According to r²SCAN, Ta3Co2Pd2 [I4/mmm, no. 139] has an enthalpy of formation of -0.27 eV atom⁻¹.
According to r²SCAN, ThB2C2 [P4/mbm, no. 127] has a bulk modulus B_0 of 205 GPa.